DFT results

CMgNiRh₂ [P4/mmm, #123], (110) plane strained biaxially by -2.4%, remaining dimensions unchanged / LAK / density of electronic states g(E) within roughly 0.2 eV on either side of the Fermi level: 0.230 states/eV per atom
AsGa₄N₃ [Pmm2, #25] / DFT-LDA / density of electronic states g(E) within roughly 0.2 eV on either side of the Fermi level: 0.094 states/eV per atom